First-principles data

r2SCAN+rVV10 predicts that ZrO2 + 6.25 at.% Ti (cation basis), orthorhombic Pbca, antipolar (clamped to the polar phase's (001) plane at 0% biaxial strain, in its own lowest orientation, one quasi-random Zr30Ti2O64 cell) (remark: not checked against measurements) has a shortest lattice parameter of the pseudocubic cell of 5.011 angstrom, a bpc (apc ≤ bpc ≤ cpc) of 5.040 angstrom and a longest edge of the pseudocubic cell of 5.264 angstrom. LDA gives lanthanum and niobium co-doped ZrO2, monoclinic P21/c polymorph, 6.25% and 6.25% of cation sites respectively (clamped to the polar phase's (001) plane at +2% biaxial strain, in its own lowest orientation, one quasi-random Zr28La2Nb2O64 cell) (remark: not checked against measurements) a shortest lattice parameter of the pseudocubic cell of 5.135 angstrom, a bpc (apc ≤ bpc ≤ cpc) of 5.153 angstrom and a longest edge of the pseudocubic cell of 5.335 angstrom. GGA-PBEsol predicts that the nonpolar orthorhombic Pbcn polymorph of HfO2 at an Ce cation fraction of 3.12% (stress-free, one quasi-random Hf31CeO64 cell) has a shortest lattice parameter of the pseudocubic cell of 4.925 angstrom, a bpc (apc ≤ bpc ≤ cpc) of 5.208 angstrom and a longest edge of the pseudocubic cell of 5.711 angstrom. r²SCAN predicts that monoclinic (P21/c) Hf0.5Zr0.5O2 with Y on 6.25% of cation sites and F on 3.12% of anion sites (stress-free, one quasi-random Hf15Zr15Y2O62F2 cell) (remark: not checked against measurements) has a shortest lattice parameter of the pseudocubic cell of 5.164 angstrom, a bpc (apc ≤ bpc ≤ cpc) of 5.215 angstrom and a longest edge of the pseudocubic cell of 5.333 angstrom. LDA predicts that P42/nmc ZrO2 containing 6.25% uncompensated V_O per O site (stress-free, Zr32O60 cell) (remark: not checked against measurements) has a shortest lattice parameter of the pseudocubic cell of 5.020 angstrom, a bpc (apc ≤ bpc ≤ cpc) of 5.020 angstrom and a longest edge of the pseudocubic cell of 5.092 angstrom. r2SCAN+rVV10 predicts that monoclinic (P21/c) Hf0.5Zr0.5O2 with Al on 12.5% of cation sites and F on 6.25% of anion sites (stress-free, one quasi-random Hf14Zr14Al4O60F4 cell) (remark: not checked against measurements) has a shortest lattice parameter of the pseudocubic cell of 5.080 angstrom, a bpc (apc ≤ bpc ≤ cpc) of 5.104 angstrom and a longest edge of the pseudocubic cell of 5.332 angstrom. LDA gives monoclinic (P21/c) Hf0.5Zr0.5O2 with S on 3.12% of the anion sites (stress-free, one quasi-random Hf16Zr16O62S2 cell) (remark: not checked against measurements) a shortest lattice parameter of the pseudocubic cell of 5.081 angstrom, a bpc (apc ≤ bpc ≤ cpc) of 5.182 angstrom and a longest edge of the pseudocubic cell of 5.216 angstrom. r2SCAN+rVV10 predicts that tetragonal (P42/nmc) HfO2 with La on 6.25% of the cation sites and compensating vacancies on 1.56% of the O sites (clamped to the polar phase's (001) plane at -1% biaxial strain, in its own lowest orientation, one quasi-random Hf30La2O63 cell) (remark: not checked against measurements; the tetragonal cell is distorted, and is tetragonal only on average) has a shortest lattice parameter of the pseudocubic cell of 4.993 angstrom, a bpc (apc ≤ bpc ≤ cpc) of 5.150 angstrom and a longest edge of the pseudocubic cell of 5.211 angstrom. r²SCAN predicts that magnesium-doped o-HfO2 (Pbcn), dopant content 3.12% of cation sites, compensating oxygen-vacancy content 1.56% of oxygen sites (stress-free, one quasi-random Hf31MgO63 cell) (remark: not checked against measurements) has a shortest lattice parameter of the pseudocubic cell of 4.906 angstrom, a bpc (apc ≤ bpc ≤ cpc) of 5.223 angstrom and a longest edge of the pseudocubic cell of 5.729 angstrom. GGA-PBEsol predicts that zinc-doped o-HfO2 (Pbcn), dopant content 9.38% of cation sites, compensating oxygen-vacancy content 4.69% of oxygen sites (stress-free, one quasi-random Hf29Zn3O61 cell) (remark: not checked against measurements) has a shortest lattice parameter of the pseudocubic cell of 4.912 angstrom, a bpc (apc ≤ bpc ≤ cpc) of 5.197 angstrom and a longest edge of the pseudocubic cell of 5.690 angstrom. GGA-PBEsol predicts that calcium-doped ZrO2, antipolar orthorhombic phase (Pbca), 9.38% of cation sites doped, 4.69% of oxygen sites vacant as compensation (stress-free, one quasi-random Zr29Ca3O61 cell) (remark: not checked against measurements) has a shortest lattice parameter of the pseudocubic cell of 5.077 angstrom, a bpc (apc ≤ bpc ≤ cpc) of 5.133 angstrom and a longest edge of the pseudocubic cell of 5.202 angstrom. r²SCAN predicts that monoclinic (P21/c) ZrO2 with Ta on 6.25% of cation sites and N on 3.12% of anion sites (stress-free, one quasi-random Zr30Ta2O62N2 cell) (remark: not checked against measurements) has a shortest lattice parameter of the pseudocubic cell of 5.146 angstrom, a bpc (apc ≤ bpc ≤ cpc) of 5.205 angstrom and a longest edge of the pseudocubic cell of 5.336 angstrom. LDA gives monoclinic (P21/c) HfO2 (clamped to the polar phase's (001) plane at -2% biaxial strain, in its own lowest orientation) (remark: not checked against measurements) a shortest lattice parameter of the pseudocubic cell of 4.878 angstrom, a bpc (apc ≤ bpc ≤ cpc) of 5.079 angstrom and a longest edge of the pseudocubic cell of 5.292 angstrom. GGA-PBEsol predicts that antipolar orthorhombic (Pbca) Hf0.5Zr0.5O2 with La on 6.25% of the cation sites and compensating vacancies on 1.56% of the O sites (clamped to the polar phase's (001) plane at -1% biaxial strain, in its own lowest orientation, one quasi-random Hf15Zr15La2O63 cell) (remark: not checked against measurements) has a shortest lattice parameter of the pseudocubic cell of 5.010 angstrom, a bpc (apc ≤ bpc ≤ cpc) of 5.127 angstrom and a longest edge of the pseudocubic cell of 5.219 angstrom. r2SCAN+rVV10 predicts that non-polar orthorhombic (Pbcn) HfO2 with Al on 12.5% of the cation sites and compensating vacancies on 3.12% of the O sites, with the dopants filling adjacent cation planes in turn, normal to the polar phase's a axis (stress-free, Hf28Al4O62 cell) (remark: not checked against measurements) has a shortest lattice parameter of the pseudocubic cell of 4.879 angstrom, a bpc (apc ≤ bpc ≤ cpc) of 5.149 angstrom and a longest edge of the pseudocubic cell of 5.597 angstrom. r²SCAN gives Hf0.5Zr0.5O2 in the tetragonal P42/nmc structure with Ga replacing 6.25% of the cations, charge-balanced by vacancies on 1.56% of the O sites (clamped to the polar phase's (111) plane at -2% biaxial strain, in its own lowest orientation, one quasi-random Hf15Zr15Ga2O63 cell) (remark: not checked against measurements; the tetragonal cell is distorted, and is tetragonal only on average) a shortest lattice parameter of the pseudocubic cell of 5.089 angstrom, a bpc (apc ≤ bpc ≤ cpc) of 5.104 angstrom and a longest edge of the pseudocubic cell of 5.254 angstrom. r²SCAN predicts that (La, P)-codoped t-Hf0.5Zr0.5O2 (P42/nmc) with dopants on 6.25% and 6.25% of cation sites, respectively (stress-free, one quasi-random Hf14Zr14La2P2O64 cell) (remark: not checked against measurements; the tetragonal cell is distorted, and is tetragonal only on average) has a shortest lattice parameter of the pseudocubic cell of 5.114 angstrom, a bpc (apc ≤ bpc ≤ cpc) of 5.139 angstrom and a longest edge of the pseudocubic cell of 5.231 angstrom. r²SCAN predicts that polar orthorhombic (Pca21) ZrO2 with Mg on 3.12% of the cation sites and compensating vacancies on 1.56% of the O sites (clamped to the polar phase's (111) plane at 0% biaxial strain, in its own lowest orientation, one quasi-random Zr31MgO63 cell) (remark: not checked against measurements) has a shortest lattice parameter of the pseudocubic cell of 5.075 angstrom, a bpc (apc ≤ bpc ≤ cpc) of 5.105 angstrom and a longest edge of the pseudocubic cell of 5.280 angstrom. GGA-PBEsol predicts that the nonpolar orthorhombic Pbcn polymorph of HfO2 at an Ce cation fraction of 12.5% (stress-free, one quasi-random Hf28Ce4O64 cell) has a shortest lattice parameter of the pseudocubic cell of 4.990 angstrom, a bpc (apc ≤ bpc ≤ cpc) of 5.221 angstrom and a longest edge of the pseudocubic cell of 5.670 angstrom. r²SCAN gives samarium-doped ZrO2, antipolar orthorhombic phase (Pbca), 18.8% of cation sites doped, 4.69% of oxygen sites vacant as compensation (stress-free, one quasi-random Zr26Sm6O61 cell) (remark: not checked against measurements; a more distorted form of the stress-free antipolar phase is lower) a shortest lattice parameter of the pseudocubic cell of 5.147 angstrom, a bpc (apc ≤ bpc ≤ cpc) of 5.181 angstrom and a longest edge of the pseudocubic cell of 5.302 angstrom. r2SCAN+rVV10 gives ZrO2 in the monoclinic P21/c structure, Sn content 6.25% of cation sites, uncompensated oxygen-vacancy content 1.56% of oxygen sites (stress-free, one quasi-random Zr30Sn2O63 cell) (remark: not checked against measurements) a shortest lattice parameter of the pseudocubic cell of 5.113 angstrom, a bpc (apc ≤ bpc ≤ cpc) of 5.232 angstrom and a longest edge of the pseudocubic cell of 5.293 angstrom. GGA-PBEsol gives antipolar orthorhombic (Pbca) HfO2 with Al on 6.25% of the cation sites and compensating vacancies on 1.56% of the O sites, with the dopants filling adjacent cation planes in turn, normal to the polar phase's b axis (stress-free, Hf30Al2O63 cell) (remark: not checked against measurements) a shortest lattice parameter of the pseudocubic cell of 4.983 angstrom, a bpc (apc ≤ bpc ≤ cpc) of 5.019 angstrom and a longest edge of the pseudocubic cell of 5.194 angstrom. GGA-PBEsol gives (Al, V)-codoped t-ZrO2 (P42/nmc) with dopants on 6.25% and 6.25% of cation sites, respectively (stress-free, one quasi-random Zr28Al2V2O64 cell) (remark: not checked against measurements; the tetragonal cell is distorted, and is tetragonal only on average) a shortest lattice parameter of the pseudocubic cell of 5.056 angstrom, a bpc (apc ≤ bpc ≤ cpc) of 5.070 angstrom and a longest edge of the pseudocubic cell of 5.196 angstrom. GGA-PBEsol gives monoclinic (P21/c) ZrO2 with Ca on 3.12% of the cation sites and compensating vacancies on 1.56% of the O sites (clamped to the polar phase's (111) plane at +1% biaxial strain, in its own lowest orientation, one quasi-random Zr31CaO63 cell) (remark: not checked against measurements) a shortest lattice parameter of the pseudocubic cell of 4.948 angstrom, a bpc (apc ≤ bpc ≤ cpc) of 5.102 angstrom and a longest edge of the pseudocubic cell of 5.316 angstrom.